First-principles data

Within ωB97X-D3(BJ), the WBr5···N2H4 precursor complex on the gas-phase protolysis pathway to W(NH2NH)Br4 + HBr (doublet) is found to have a H–Br distance (bond formed in the reaction) of 2.62 Å and a Mayer bond order of the H–Br bond formed in the reaction of 0.03.

Within TASK on r2SCAN geometries, c-Ge (Fd-3m) at a substitutional Be doping level of 3.4×10²⁰ cm⁻³ (atomic fraction 0.781%) (periodic array of neutral dopants, at the undoped r2SCAN lattice, no spin-orbit coupling, conduction band edge taken at L) (remark: the same calculation in HSE06 missed its lab check; the band edge that is followed isn't the host's outermost in this method) is found to have a computed ΔE_g on doping (host-like band edges) of -0.044 eV.

the reaction Rh(C2H4)2(acac)* → Rh(C2H4)2* + acac* on Rh(211) precovered with 7.9 NH per nm² (1.78 nm² cell, acac: acetylacetonate) was studied in RPBE//rev-vdW-DF2 (remark: the reactant is unbound in this method, so this means little), where its forward barrier E_a,fwd, referenced to the adsorbed reactant equals 2.01 eV.

The band of the Si-O stretch of OH bonded to Si (mixed with the motion of the slab's own bonds; the higher in wavenumber of 2 such; one mode per cell) at the reacting site after the step Ge-O-H* + HfCl4 → Ge-O-HfCl3* + HCl (earlier: GeCl4 binds at O-H and loses Cl as HCl, then H2O replaces the grafted group's Cl with OH, releasing HCl (three times)) on α-cristobalite SiO2(101) with 4.9 single silanols per nm² (1.6 nm² cell) was studied in GGA-PBEsol (remark: not checked against measurements; the product may have lower forms), where its infrared intensity I_⊥ (per cell, field perpendicular to the surface plane) equals 4.4 km/mol.

Within r2SCAN+rVV10//rev-vdW-DF2, the dissociation of adsorbed Ir(CH2CCH2)(CO)3 to adsorbed Ir(CO)3 and CH2CCH2 on the Ir(111) surface with CH3C preadsorbed at a coverage of 6.2 nm⁻² (1.61 nm² cell) (remark: the same calculation in rev-vdW-DF2 missed its lab check on clean surfaces' barriers; an adsorbed state may be short-lived) is found to have a forward barrier E_a,fwd, referenced to the adsorbed reactant of 0.33 eV.

The etch step (*Ge)2(*GeBr)GeBr + H2O(g) + H2O(g) → (*Ge)2(*GeBr)Ge(OH) + HBr(g) + H2O(g) (H2O replacing Br, with a second H2O as the proton's relay) on Ge(100)-(2×1), with one Br on each dimer atom (1.28 nm² cell) was studied in r2SCAN+rVV10 (remark: its k-points omit Γ, so the gap may be too wide), where its slab HOMO energy vs. vacuum before the reaction step equals -6.04 eV, its lowest unoccupied orbital energy of the initial slab on the absolute vacuum scale equals -4.78 eV, its highest occupied orbital energy ε_HOMO of the slab relative to E_vac (post-step, any volatile product removed) equals -5.97 eV and its lowest unoccupied energy level of the slab relative to vacuum after the reaction step and removal of any gaseous product equals -4.69 eV.

An O atom (bonded to 1 In, 1 Ga and 2 Zn; 2.63 Å from the defect) at an O vacancy with one H 3.5 Å away (charge -1; as H on metal; the missing O was bonded to 3 In and 1 Zn; the metals nearest to the vacant site are Zn at 1.5 Å, Zn at 1.7 Å, Zn at 1.8 Å, Zn at 2.4 Å and Zn at 3.2 Å) in InGaZnO4 (amorphous) was studied in LAK on r2SCAN geometries (remark: such values missed their lab check; a learned potential made the glass; metals trap two of the electrons, and in HSE06 such forms are almost never as stable as charge +1; includes a lasting rearrangement of the glass), where its nuclear quadrupole coupling constant C_Q of ¹⁷O equals -3.64 MHz.

Within HSE06 ΔSCF on r2SCAN+rVV10 geometries, an N atom (bonded to 2 C and Al) of intact adsorbed Al(NMe2)3 on am-HfO2 with a surface OH concentration of 6.7 per nm² (coverage 0.84 per nm²) (remark: its lab check passed, but had no case like this; one small patch, and a learned potential made the glass; at best metastable, as a reacted form is lower) is found to have a N 1s BE (vs. E_vac of the adsorbate-free surface, one-point calibration to experiment) of 402.48 eV.

the reaction MoCl5* + SiCl3* → MoCl4* + SiCl4* on Mo/Si-terminated tetragonal MoSi2(110) was studied in harmonic transition-state theory on optB88-vdW//rev-vdW-DF2 (remark: the same calculation in rev-vdW-DF2 missed its lab check on barriers), where its log10 of the forward reaction rate per site in s⁻¹ at unit coverages and 200 °C equals 5.6, its log10 of the forward reaction rate per site in s⁻¹ at unit coverages and 300 °C equals 6.9, its log10 of the forward reaction rate per site in s⁻¹ at unit coverages and 400 °C equals 7.9 and its log10 of the reverse rate coefficient in s⁻¹ per surface site at 300 °C, for unit coverages of the reacting species equals 5.6.

Within HSE, a complex of oxygen on the carbon site and nitrogen on the carbon site in 4H-SiC [P63mc, #186] (on the hexagonal site of C and the quasi-cubic site of C, net spin 1 μB at charge 0 and 0 μB at charge -1, in a metastable form at charge 0) (remark: one charge is never the lowest (negative U); it has rearranged away from the named sites; from an extrapolated curve; such values missed their lab check) is found to have a Franck–Condon energy E_FC in final charge state -1, from the ground-state geometry of initial charge state 0 of 0.96 eV.

Within HSE, Au on Hf's site in HfZrO4 [P21] (an ordered alloy, with the pure elements as reservoirs) (remark: a hybrid suits this metal reservoir poorly; not checked against measurements) is found to have a formation energy E_f of the defect with charge -3 for a Fermi level at the top of the valence band of 20.91 eV.

Within r2SCAN with semicore states, an O atom (bonded to 3 Ga at 1.83 to 2.01 Å) in amorphous oxide of In and Ga in the atomic ratio 1:5 (defect-free, quenched sample 3) (remark: such values missed their lab check; a learned potential made the glass) is found to have a nuclear quadrupole coupling constant C_Q of ¹⁷O of 5.23 MHz.

Within RPBE + harmonic transition-state theory on rescaled r2SCAN geometries and vibrations, He_i diffusion in Ta [P42/mnm, #136] (in the fastest direction, nearly isotropic) (remark: not checked against measurements) is found to have a log10 of the diffusion coefficient in m²/s at 100 °C of -12.6, a log10 of the diffusion coefficient in m²/s at 400 °C of -9.8, a log10 of the diffusion coefficient in m²/s at 800 °C of -8.5, a diffusion activation energy Q (from the slope of the Arrhenius plot at 400 °C) of 0.49 eV and a log₁₀[D₀/(m² s⁻¹)] at 400 °C of -6.2.

a single Mo adatom on monolayer WS2 under 3% of biaxial tension was studied in rev-vdW-DF2 (remark: the same calculation in r2SCAN+rVV10 missed its lab check on barriers; the adatom is metastable, as it's lower once it enters or rearranges the surface; it may sink or react before it hops; assumes that the spin changes freely along the path), where its adatom migration barrier for hopping in the most favorable direction equals 1.496 eV.

Within r²SCAN, a threefold-coordinated Ge atom with one dangling bond and three Ge neighbours, near the interface between GeO2 and Ge(001) (0.9 Å into the Ge from interface 1, total charge 0, reaction: Ge-H + HCl → Ge-Cl + H2) (remark: one path at one site in one model; only H's modes are counted; not checked against measurements) is found to have a ΔE_ZPE‡ (forward, H) of -0.076 eV, a ZPE correction to the forward barrier (D) of -0.054 eV, a ΔE_ZPE,rev (H) of -0.075 eV, a ΔE_ZPE,rev (D) of -0.053 eV, a reaction-energy shift from zero-point motion for ¹H of -0.001 eV and a ΔZPE of reaction for D of -0.001 eV.

Within HISS, an As vacancy with added NH near the interface of Al2O3 on As-terminated In0.5Ga0.5As(001) (1.1 Å into the In0.5Ga0.5As from interface 1, the upper As-terminated (001) face of In0.5Ga0.5As against Al2O3) (remark: one site in one model; one charge is only metastable; includes a wider rearrangement of the stack; the same calculation in HSE06 missed its lab check) is found to have an ε(+1/0) − E_VBM, In0.5Ga0.5As of 1.53 eV and an ε(+1/-1) − E_VBM, In0.5Ga0.5As of 1.07 eV.